Simulation summary

According to rev-vdW-DF2, the reaction Al(CH3CH(CH2)CH3)3* → Al(CH3CH(CH2)CH3)2* + CH3CH(CH2)CH3* on Al-terminated θ-CuAl2(001) precovered with 1.6 acac per nm² (1.83 nm² cell, acac: acetylacetonate) (remark: this method missed its lab check on clean surfaces' barriers; any barrier to entering the layer is left out; only an estimate, as no saddle converged) has a transition-state energy referenced to the vapour-phase reactant of -0.59 eV.
At the optB88-vdW//rev-vdW-DF2 level, the reaction Ir(MeCp)(chd)* → Ir(chd)* + (MeCp)* on Ir(111) precovered with 7.4 O per nm² (1.61 nm² cell, chd: 1,3-cyclohexadiene) (remark: the same calculation in rev-vdW-DF2 missed its lab check on clean surfaces' barriers; the path may rise further; any barrier to entering the layer is left out; only an estimate, as no saddle converged) shows a transition-state energy referenced to the vapour-phase reactant of -0.40 eV.
At the optB88-vdW//rev-vdW-DF2 level, the reaction HI* → H* + I* on Ru(0001) precovered with 1.3 dmpd per nm² (1.59 nm² cell, dmpd: 2,4-dimethylpentadienyl) (remark: the same calculation in rev-vdW-DF2 missed its lab check on clean surfaces' barriers; any barrier to entering the layer is left out; the saddle is mainly another motion than the bond's breaking) shows a transition-state energy referenced to the vapour-phase reactant of -0.60 eV.
According to r2SCAN+rVV10//rev-vdW-DF2, the elementary step MoO2I2* → MoO2I* + I* on Al-covered Mo(110) with 14.3 preadsorbed Al atoms per nm² (A = 1.12 nm²) (remark: the same calculation in rev-vdW-DF2 missed its lab check on clean surfaces' barriers) has a transition-state energy referenced to the vapour-phase reactant of -4.50 eV and a transition-state energy relative to that on the clean surface, both referenced to the gas phase of 2.12 eV.
According to rev-vdW-DF2, MoF5* → MoF4* + F* on Cl-precovered, Si-terminated Mo3Si(110) (7.4 Cl/nm²) (A = 1.35 nm²) (remark: this method missed its lab check on clean surfaces' barriers; the saddle has no imaginary mode on a rigid slab; the layer rearranges into a higher form than its reference, and a lower one may exist; any barrier to entering the layer is left out) has a transition-state energy referenced to the vapour-phase reactant of -0.63 eV.
At the rev-vdW-DF2 level, the dissociation of adsorbed SiH3Cl into adsorbed SiH2Cl and adsorbed H on the Si-terminated (011) surface of IrSi (b < a < c setting) precovered with 19.1 Ir per nm² (A = 1.57 nm²) (remark: this method missed its lab check on clean surfaces' barriers; the saddle is mainly another motion than the bond's breaking) shows a transition-state energy referenced to the vapour-phase reactant of -0.50 eV.
According to r2SCAN+rVV10//rev-vdW-DF2, the reaction SiHCl3* → SiCl3* + H* on Si-terminated C54-TiSi2(111) precovered with 13.2 F per nm² (1.36 nm² cell) (remark: the same calculation in rev-vdW-DF2 missed its lab check on clean surfaces' barriers; the barrier may be too high, as the path starts above the reactants' lowest state; the surface itself rearranges; counts from the reactant's rearranged layer; the top may be too high, as its layer is in a higher form than the reactant's; the search may have missed a lower arrangement of the layer; may include a further rebuilding of the surface; the layer is metastable) has a transition-state energy referenced to the vapour-phase reactant of 1.96 eV.
According to rev-vdW-DF2, the reaction Ni(EtCp)2* → Ni(EtCp)* + (EtCp)* on Ni/Si-terminated NiSi(111) precovered with 5.2 Cl per nm² (A = 1.54 nm²) (remark: this method missed its lab check on clean surfaces' barriers; the layer rearranges into a higher form than its reference, and a lower one may exist; the search may have missed a lower arrangement of the layer; a lower path may have been missed; any barrier to entering the layer is left out; DFT didn't follow the whole path; the saddle is mainly another motion than the bond's breaking) has a transition-state energy referenced to the vapour-phase reactant of -0.25 eV.
According to optB88-vdW//rev-vdW-DF2, the reaction H2O2* → 2 OH* on Rh(111) precovered with 2.5 Me-amd per nm² (1.57 nm² cell, Me-amd: N,N'-dimethylacetamidinate) (remark: the same calculation in rev-vdW-DF2 missed its lab check on clean surfaces' barriers; any barrier to entering the layer is left out) has a transition-state energy referenced to the vapour-phase reactant of -0.88 eV.
At the r2SCAN+rVV10//rev-vdW-DF2 level, the reaction Mo(C6H6)2* → Mo(cyclo[CCHCHCHCHCH])(C6H6)* + H* on Si-terminated tetragonal MoSi2(112) precovered with 4.8 H per nm² (A = 1.65 nm²) (remark: the same calculation in rev-vdW-DF2 missed its lab check on clean surfaces' barriers; the surface itself rearranges; any barrier to entering the layer is left out) shows a transition-state energy referenced to the vapour-phase reactant of 0.12 eV.
At the optB88-vdW//rev-vdW-DF2 level, the reaction Ni(iPr-dad)2* → Ni(CH3CH(CH3)NCHCHNC(CH3)CH3)(iPr-dad)* + H* on Al/Ni-terminated NiAl(110) precovered with 1.8 CH3CH(CH2)CH3 per nm² (1.64 nm² cell, iPr-dad: 1,4-diisopropyl-1,4-diazabutadiene) (remark: the same calculation in rev-vdW-DF2 missed its lab check on clean surfaces' barriers; any barrier to entering the layer is left out) shows a transition-state energy referenced to the vapour-phase reactant of -0.82 eV.
At the RPBE//rev-vdW-DF2 level, the elementary step SiH3N(CH3)2* → H* + SiH2N(CH3)2* on an Si-terminated MnP-type RhSi(011) slab (lattice setting b < a < c) carrying 12.6 preadsorbed Si per nm² (A = 1.58 nm²) (remark: the search may have missed a lower arrangement of the layer) shows a transition-state energy referenced to the vapour-phase reactant of 0.81 eV.
According to RPBE//rev-vdW-DF2, the reaction Al(CH3)2(Cp)* → Al(CH3)2* + (Cp)* on Al-terminated Ni2Al3(10-11) (remark: the top lies below the separated reactants or products) has a transition-state energy referenced to the vapour-phase reactant of -0.49 eV.
At the RPBE//rev-vdW-DF2 level, the reaction Si2H6* → SiH3SiH2* + H* on Si-terminated PtSi(011) (axes b < a < c) precovered with 4.4 PF3 per nm² (A = 1.58 nm²) (remark: the layer has a lower arrangement that the search missed; the barrier may be too high, as the path starts above the reactants' lowest state; counts from the reactant's rearranged layer; the top may be too high, as its layer is in a higher form than the reactant's; the search may have missed a lower arrangement of the layer) shows a transition-state energy referenced to the vapour-phase reactant of 2.38 eV and a transition-state energy relative to that on the clean surface, both referenced to the gas phase of 1.88 eV.
At the RPBE//rev-vdW-DF2 level, the reaction HCl* → Cl* + H* on Al-terminated Al3Ti(110) precovered with 11.4 Cl per nm² (1.4 nm² cell) (remark: the layer has a lower arrangement that the search missed; the surface itself rearranges; counts from the reactant's rearranged layer; the top may be too high, as its layer is in a higher form than the reactant's; may include a further rebuilding of the surface) shows a transition-state energy referenced to the vapour-phase reactant of 1.07 eV and a transition-state energy relative to that on the clean surface, both referenced to the gas phase of 0.79 eV.
According to RPBE//rev-vdW-DF2, the reaction Ti(N(CH3)2)2Cl2* → Ti(CH3NCH2)(N(CH3)2)Cl2* + H* on Al-terminated γ-TiAl(110) precovered with 6.6 H per nm² (A = 1.37 nm²) (remark: the layer has a lower arrangement that the search missed; counts from the reactant's rearranged layer; the top may be too high, as its layer is in a higher form than the reactant's) has a transition-state energy referenced to the vapour-phase reactant of 1.11 eV and a transition-state energy relative to that on the clean surface, both referenced to the gas phase of 0.06 eV.